Q: What does DFT-PBE give for L12 PtNi3 in Pm-3m?
A: The density of states within about 0.2 eV of the Fermi energy is 1.506 states/eV per atom, the spin polarization near the Fermi level is -69.06 % and the maximum local spin moment is 0.737 μB.

Q: What does DFT-PBEsol give for a neutral S vacancy in tetragonal ZrOS in P4/nmm (24-atom cell)?
A: The calculated max. energy gap near EF is 1.197 eV and the calculated electronic gap between occupied and empty levels is 0.000 eV.

Task: estimate the DFT-PBE result for ZrVS8 in P422.
Answer: density of states within about 0.4 eV of the Fermi energy 0.312 states/eV per atom

Task: estimate the DFT (LDA) result for AuBiO3 (010) in Ama2 (6.6 Å film) (remark: doubtful: it includes the strain energy of another functional's geometry).
Answer: surface energy γ 1.0 J/m^2

Q: What does DFT-r2SCAN give for Rh2CdO4 in Fd-3m (remark: doubtful: it includes the strain energy of another functional's geometry)?
A: The formation energy per atom is -1.1 eV atom⁻¹.

Q: What does DFT-PBEsol give for the (010) surface of Hf4CN in Cmmm (7.5 Å film)?
A: The density of states within about 0.2 eV of the Fermi energy is 0.808 states/eV per atom.

Task: estimate the DFT-PBE result for O replacing N (O(N)) in δ′-Ti2N (1 in 10) (remark: doubtful: the differences between the cells may be largely numerical noise or rounding).
Answer: density of states within about 0.4 eV of the Fermi energy 0.510 states/eV per atom

Task: estimate the DFT (LDA) result for the neutral Co vacancy (V(Co)) in Al2CoO4 in Fd-3m (28-atom cell, from the pure elements).
Answer: energy of formation 1.9 eV

Task: estimate the DFT (LDA) result for a nanosheet of GeCrTe3 in R-3 (1 layer) (remark: doubtful: it includes the strain energy of another functional's geometry).
Answer: formation energy per atom 0.0 eV atom⁻¹

Q: What does GFN1-xTB (tight binding) give for a neutral Ge vacancy (site 2 of 2) in R8 Ge in R-3 (32-atom cell, from the pure elements)?
A: The energy of formation is 0.3 eV.

Task: estimate the MACE-MPA-0 (machine-learned potential) result for SnP (11-20) in P-3m1 (4.2 Å film).
Answer: surface energy γ 0.4 J/m^2

Task: estimate the HSE06@PBE result for wurtzite InP (11-20) in P63mc (6.2 Å film).
Answer: VBM depth below vacuum 5.9 eV
Measurements on InP (F-43m) find an ionisation energy of 5.85 eV.